Calculated properties

At the r²SCAN+SOC level, Ba5SrLa2Sn8 (space group I4/mmm) (remark: doubtful: it includes the strain energy of another functional's geometry) shows a formation energy of -0.72 eV per atom.

At the DFT (PBEsol) level, CaOF (space group C2/m, no. 12) shows a formation energy of -3.00 eV per atom.

According to DFT (PBEsol), NbV2Sb (space group Ama2) has a formation energy of -0.25 eV per atom.

According to r2SCAN meta-GGA, VMnNi2 (space group I4/mmm, no. 139) (remark: doubtful) has a formation energy of -0.22 eV per atom.

According to DFT (PBEsol), TiAl3-type VPd3 has a formation energy of -0.27 eV per atom.

According to MS-PBEl, PdPt6 (space group R-3m, no. 166) (remark: doubtful: it includes the strain energy of another functional's geometry) has a formation energy of 0.10 eV per atom.

According to BEEF-vdW, MnCuSn (space group Pnma, no. 62) (remark: doubtful: it includes the strain energy of another functional's geometry) has a formation energy of 0.13 eV per atom.

According to LAK, TiRh5 (space group Cmmm, no. 65) (remark: doubtful: it includes the strain energy of another functional's geometry) has a formation energy of -0.39 eV per atom.

According to PET-OMat-S (machine-learned potential), BaIn (space group P-1, no. 2) has a formation energy of -0.42 eV per atom.

According to DFT (PBEsol), Sr2MoO5 (space group I4mm, no. 107) has a formation energy of -2.52 eV per atom.

At the r2SCAN meta-GGA level, W2Si3C5 (space group Imm2) shows a formation energy of 0.29 eV per atom.

According to MACE-MPA-0 (machine-learned potential), Pb4SiC3 (space group P-6m2, no. 187) (remark: doubtful: it includes the strain energy of another functional's geometry) has a formation energy of 1.73 eV per atom.

At the r2SCAN meta-GGA level, ZrV2Te4 (space group C2/m, no. 12) (remark: not the ground state; doubtful: it includes the strain energy of another functional's geometry) shows a formation energy of -0.70 eV per atom.

According to rev-vdW-DF2, Ge2Cd2SeTe3 (space group P3m1) has a formation energy of -0.06 eV per atom.

According to HSE06+D3(BJ), MoW3Se7Te (space group P3m1, no. 156) (remark: doubtful: it includes the strain energy of another functional's geometry) has a formation energy of -0.58 eV per atom.

At the SevenNet-0 (machine-learned potential) level, Ti5Fe4Ni (space group P4/mmm, no. 123) shows a formation energy of -0.48 eV per atom.

According to PET-MAD-S 1.6 (machine-learned potential), In3AlN2P2 (space group Cm) has a formation energy of -0.25 eV per atom.

According to AM05, IrMgIn3 (space group Pm-3m, no. 221) (remark: doubtful: it includes the strain energy of another functional's geometry) has a formation energy of 0.08 eV per atom.

According to DFT-LDA, Hf4TiTa (space group Amm2, no. 38) (remark: doubtful: it includes the strain energy of another functional's geometry) has a formation energy of 0.17 eV per atom.

At the r²SCAN+D3(BJ) level, C8H6S2 (space group P21/c) shows a formation energy of 0.01 eV per atom.

According to DFT (PBEsol), Ge4SSe2Te (space group R3m, no. 160) (remark: doubtful: it relaxed to a cell whose proportions differ from the given one's by over 8%) has a formation energy of -0.20 eV per atom.

At the HSE06 hybrid DFT level, BaGe3Te4 (space group Pm, no. 6) shows a formation energy of -0.50 eV per atom.

At the revTPSS level, ZnGeS3 (space group R-3, no. 148) (remark: doubtful: it includes the strain energy of another functional's geometry) shows a formation energy of -0.34 eV per atom.

According to DFT (PBEsol), ZrGeSi2O8 (space group P3, no. 143) has a formation energy of -2.64 eV per atom.